Computed values

With DFT (PBEsol), we obtain for Sc3Ag3Te2Se4 (C2/m) an average volume per atom of 22.3 Å3/atom.

With DFT-LDA, we obtain for Mg$_{8}$Ga$_{2}$SnPb (I4/mmm) an average volume per atom of 23.2 Å3/atom.

Calculations on PdAu4 (I4/m) with PET-OMAD-S (machine-learned potential) yield an average volume per atom of 16.4 Å3/atom.

Calculations on Hf$_{2}$Sn (Cmcm) with DFT (PBEsol) yield an average volume per atom of 20.8 Å3/atom.

Calculations on Co$_{4}$Pd$_{5}$PtNi$_{2}$ (P1) with DFT (r2SCAN) yield an average volume per atom of 13.2 Å3/atom.

Calculations on Pb4S2SeTe (C2/m) with DFT (PBEsol) yield an average volume per atom of 28.2 Å3/atom.

With DFT (r2SCAN), we obtain for Y$_{5}$Cd (P4/mmm) an average volume per atom of 31.1 Å3/atom.

Calculations on Zn$_{7}$S$_{3}$Te$_{4}$ (Imm2) with DFT (PBEsol) yield an average volume per atom of 23.9 Å3/atom.

With r2SCAN+D3(BJ), we obtain for ordered CdS$_{0.5}$Te$_{0.5}$ (Pmn2$_{1}$) an average volume per atom of 29.4 Å3/atom.

Calculations on MnCr$_{2}$WO$_{8}$ (Cmmm) with DFT (r2SCAN) (remark: not the ground state) yield an average volume per atom of 10.1 Å3/atom.

Calculations on ordered Zr$_{0.75}$Ti$_{0.25}$O$_{2}$ (Cm) with SevenNet-l3i5 (machine-learned potential) yield an average volume per atom of 14.6 Å3/atom.

With DFT (PBEsol), we obtain for Na$_{9}$Ta$_{2}$VTe$_{12}$ (P3m1) an average volume per atom of 30.3 Å3/atom.

Calculations on KIrF6 (R-3m) with SevenNet-0 (machine-learned potential) yield an average volume per atom of 16.1 Å3/atom.

With DFT (PBEsol), we obtain for Ti3SnO8 (Immm) an average volume per atom of 10.8 Å3/atom.

With DFT (PBEsol), we obtain for KAu$_{2}$PSe$_{4}$ (I222) an average volume per atom of 26.9 Å3/atom.

With PBEsol+U, we obtain for TmNi2P2 (I4/mmm) an average volume per atom of 13.7 Å3/atom.

Calculations on tungsten diarsenide (WAs$_{2}$) (C2/m) with DFT (PBEsol) yield an average volume per atom of 16.7 Å3/atom.

Calculations on ordered ZrSe$_{0.25}$S$_{1.75}$ (R3m) with PET-OMAD-S (machine-learned potential) yield an average volume per atom of 22.8 Å3/atom.

With DFT (r2SCAN), we obtain for TiW$_{3}$N$_{4}$ (Imm2) an average volume per atom of 10.0 Å3/atom.

With r2SCAN+D3(BJ), we obtain for ordered Pt$_{3}$Al$_{0.5}$In$_{0.5}$ (Fm$\bar{3}$m) an average volume per atom of 15.2 Å3/atom.

With mBEEF, we obtain for Zr$_{3}$RuZn$_{2}$ (P4/mmm) an average volume per atom of 17.9 Å3/atom.

With PET-MAD-S 1.6 (machine-learned potential), we obtain for Pd5InSe (P4/mmm) an average volume per atom of 16.6 Å3/atom.

Calculations on CuAl2AsSe2 (F222) with BEEF-vdW yield an average volume per atom of 23.0 Å3/atom.

Calculations on W$_{3}$SeS$_{5}$ (Cm) with r2SCAN+D3(BJ) yield an average volume per atom of 18.4 Å3/atom.